DFT results

[LDA] Ru₄Rh₃Ni (P6̄m2), Fe-for-Rh substitution (next to 6 Rh and 6 Ru), Fe doping level: 16.7%: density of states within about 0.4 eV of the Fermi energy = 1.215 states/eV per atom